Computed values

Crystal  Symmetry  Theory  Remark  Result
ReNiPt4Ga2  R-3m  PET-OMat-S (machine-learned potential)  -  C11 249.9 GPa; C12 184.7 GPa; C13 149.7 GPa; C33 191.2 GPa; C44 7.46 GPa
In3Cl2I  P-6m2  MACE-MPA-0 (machine-learned potential)  -  C11 17.99 GPa; C12 21.19 GPa; C13 15.76 GPa; C33 30.86 GPa; C44 4.98 GPa
Pd2AgRu  Fm-3m  PET-OMat-S (machine-learned potential)  doubtful: the cell is unstable against strain in DFT  C11 118.9 GPa; C12 167.2 GPa; C44 83.49 GPa
Mg2Bi  P6/mmm  DFT (LDA)  -  C11 59.01 GPa; C12 42.23 GPa; C13 33.65 GPa; C33 44.59 GPa; C44 -0.34 GPa
RuNi2Ga  Fm-3m  MACE-MPA-0 (machine-learned potential)  -  C11 161.1 GPa; C12 208.9 GPa; C44 81.68 GPa
B3Al3N5P  P3m1  PET-MAD-S 1.6 (machine-learned potential)  -  C11 405.6 GPa; C12 127.8 GPa; C13 11.66 GPa; C33 325.0 GPa; C44 -140.4 GPa
TiNi2Au  Fm-3m  DFT-PBEsol  doubtful: the cell is unstable against strain in DFT  C11 168.0 GPa; C12 214.3 GPa; C44 77.06 GPa
Cu3Bi  Fm-3m  PET-OMat-S (machine-learned potential)  doubtful: the cell is unstable against strain in DFT  C11 74.85 GPa; C12 98.74 GPa; C44 -19.33 GPa
TiGe  F-43m  DFT-PBE  doubtful: the cell is unstable against strain in DFT  C11 52.43 GPa; C12 64.48 GPa; C44 -10.36 GPa
Hf3Ge3N8  R3  PET-OMAD-S (machine-learned potential)  -  C11 193.7 GPa; C12 105.8 GPa; C13 121.9 GPa; C33 277.4 GPa; C44 39.79 GPa
CoPtAgAl  F-43m  PET-OMat-S (machine-learned potential)  -  C11 153.2 GPa; C12 153.1 GPa; C44 49.77 GPa
CsAg3O2  P-3m1  SevenNet-l3i5 (machine-learned potential)  -  C11 32.20 GPa; C12 24.42 GPa; C13 11.58 GPa; C33 18.15 GPa; C44 2.01 GPa